Calculated properties

At the rev-vdW-DF2 level, the cleavage of one I atom from adsorbed SiHI2 to form SiHI* and I* on the Sc/Si termination of ScSi(010) (axes chosen so that c < a < b) (remark: this method missed its lab check; the saddle has no imaginary mode on a rigid slab; a reactant or product has no intact minimum; further bonds break past the saddle) shows an activation barrier from the adsorbed reactant of 0.01 eV.
At the DD-PBE0 on r2SCAN geometries level, an Sn atom inserted into amorphous Ta2O5 (Fermi level at the middle of the band gap) (remark: not checked against measurements; a learned potential made the glass) shows a most stable charge state of 2 e.
According to DD-r2SCAN, a pair made of interstitial N and Bi at a substitutional site in silicon (Si) (minimum-energy configuration at every charge state) has a lowest principal value of the elastic dipole (positive if it expands the crystal) (charge +1, Fermi level at the valence band top) of 6.1 eV, a middle principal value of the elastic dipole (positive if it expands the crystal) (charge +1, Fermi level at the valence band top) of 13.1 eV and a highest principal value of the elastic dipole (positive if it expands the crystal) (charge +1, Fermi level at the valence band top) of 22.1 eV.
At the DFT-PBEsol level, the band of the antisymmetric C-H stretch of CH2 bonded to Al and C (mixed with the antisymmetric C-H stretch of CH3 bonded to C; one mode per cell) at the reacting site after the step O-H* + AlEt3 → O-AlEt2* + C2H6 on hydroxyl-terminated monoclinic HfO2(-111) with 2.3 terminal and 2.3 bridged OH per nm² (cell area 1.3 nm²) (remark: such values missed their lab check in r2SCAN+rVV10; the product may have lower forms) shows a harmonic wavenumber of 2956 cm-1.
At the RPBE//r2SCAN+rVV10 level, 11.2 HF nm⁻² on initially bare 4H-SiC(11-20) (1.07 nm² surface cell) (remark: a rebuilt layer, which a real surface needn't reach; r2SCAN+rVV10 missed its lab check on level shifts) shows a shift of the vacuum level from the unmodified surface (against the potential deep in the slab) of 0.86 eV.
According to DFT-PBEsol, the band of the rock of CH3 bonded to N (mixed with the antisymmetric N-C stretch of CH3 bonded to N; the 2nd highest in wavenumber of 3 such; 2 modes per cell) at the reacting site after the step N-H* + HfCp(NMe2)3 → N-Hf(C5H5)(NMe2)2* + HNMe2 on β-Si3N4(0001) covered with NH2 (6.0 nm⁻²) and NH (6.0 nm⁻²) (cell area 1.5 nm²) (remark: not checked against measurements; the product may have lower forms) has an infrared intensity (per cell, field normal to the surface) of 1.8 km/mol.
At the PBEsol ΔSCF on r2SCAN+rVV10 geometries level, a C atom (in C5H5Ru; bonded to H, 2 C and Ru; one of 5 alike) of the adsorbed product of the step RuCp2 → Ru(C5H5)* + C5H5* on clean Ta(110) (θ = 0.81 nm⁻²) (remark: its lab check passed, but had no case like this; the product may have lower forms) shows a core-level C 1s binding energy (from the Fermi level, calibrated to one measured line) of 284.35 eV.
According to transition-state theory on HSE06-D3(BJ)//r2SCAN+rVV10 with a CCSD(T) cluster correction, the reaction O-SiMe2(OMe)* + H2O → O-SiMe2(OH)* + MeOH (co-reactant's ligand exchange; following O-H* + SiMe2(OMe)2 → O-SiMe2(OMe)* + MeOH; the grafted Si is bonded to one O of the surface) on α-cristobalite SiO2(101) with 4.9 single silanols per nm² (1.63 nm² cell) (remark: r2SCAN+rVV10 missed its lab check on barriers; a higher saddle may lie on the way) has a log10 of the rate constant of crossing the barrier in s⁻¹ (from the adsorbed state, 300 °C) of -0.9 and a log10 of the rate constant of crossing the barrier in s⁻¹ (from the adsorbed state, 400 °C) of 0.9.
At the PBEsol on rescaled r2SCAN geometries level, a free-standing 0.75 nm diameter [10-10] nanowire of Pt2Al3 [P-3m1] (20 atoms per repeat, as Al12Pt8) (remark: this method missed its lab check on elements' work functions; partly reconstructed from the ideal cut; a lower structure may have been missed; counted from a Fermi level inside its gap) shows a work function of 4.40 eV.
According to rev-vdW-DF2, an adsorbed O atom on NiSi(010) with mixed Ni–Si termination (axes b < a < c, the most weakly bound atom of an adsorbed layer of 5.2 O atoms/nm² (3 per cell), with the others left on the surface, most stable site) has a height of O above the clean surface's top atoms of 0.91 Å, a distance from O to the nearest Si of 1.73 Å, a distance from O to the nearest other O of the layer of 2.69 Å and a Bader charge of O of -1.53 e.
At the DFT-r2SCAN level, an In atom (bonded to 5 O; 3.99 Å from the defect) at an O vacancy (charge 0; the missing O was bonded to 1 In, 1 Ga and 2 Zn; nearest metals In at 1.6 Å, Ga at 1.9 Å, Zn at 2.1 Å, Zn at 2.1 Å and Zn at 3.5 Å) in amorphous 1:3:6 indium-gallium-zinc oxide (remark: such values missed their lab check, which had only other elements; a learned potential made the glass) shows a quadrupole coupling C_Q of ¹¹⁵In of 162 MHz and a field-gradient asymmetry η of 0.78.
According to r2SCAN+rVV10 on rev-vdW-DF2 geometries, an ordered monolayer of the phosphonic acid C4H11O3P (R-PO(OH)2 → RPO3H* + H*, R = butyl, H* on a surface anion) on bare tetragonal SrTiO3(001), SrO-ended (remark: not checked against measurements; a small difference, which magnifies errors; at one density or more, protons moved, so the layer isn't quite the equation's product) has a reaction energy per added molecule (on going from 3.30 to 4.95 per nm², negative if favourable) of -2.6 eV.